First-principles data

When Ba2MgP2 (space group Cmc21) is calculated with r²SCAN, the relative permittivity ε_r (electronic contribution, averaged over directions) is 7.508 and the directionally averaged long-wavelength refractive index is 2.740. When hexagonal ZnWN2 (space group P6_3/mmc, #194) (under biaxial strain of -2.25% in the (10-10) plane) is calculated with SevenNet-l3i5 (machine-learned potential), the volume is 10.0 Å3/atom. We ran HSE06+D3(BJ) on trigonal SbSBr (space group P3m1, #156) (at the lattice parameters of InSBr) and found that its calculated minimum vertical band gap is 1.705 eV. Experiment gives unstrained SbSBr (Pnma) a band gap of 2.2 eV (single crystal, photoconductivity spectrum). When Rb2CsNbSe4 (space group I-42m) is calculated with SG4, the min. optical phonon freq. at Γ (imag. as negative) is 12.26 cm-1, the relative permittivity ε_r (electronic contribution, averaged over directions) is 3.300, the directionally averaged long-wavelength refractive index is 1.817 and the signed birefringence (n_ε − n_ω) is -0.055.